DFT results

When Co diffusion along the coincidence interface of Rh(111) with β-Si3N4(0001) (matched at 25:3 surface cells, rotated by 30°, Si3N4 strained by 2% and 2%) is calculated with DFT (r2SCAN) (remark: this method missed its lab check; an idealized interface), the ΔE_sub of Co relative to the most stable Co state there is 0.00 eV, the ΔE(Co_Rh–V_Rh) vs. the lowest-energy Co configuration there is 0.78 eV and the ΔE of the Co interstitial or interstitialcy vs. the most stable Co configuration there is 0.75 eV.